Simulation summary

* gallium(III) nitride, Rh<sub>Ga</sub> defect, charge 0, spin 1, about C3v symmetry, nucleus: Ga with 4 N at 1.94 to 1.95 Å, 6.39 Å from the atom with the most spin, mean of 6 alike: PBEsol on HSE06 geometries nuclear quadrupole coupling constant (NQCC) of gallium-69 2.89 MHz, spin density integrated over the atom's Voronoi cell 0.002 electrons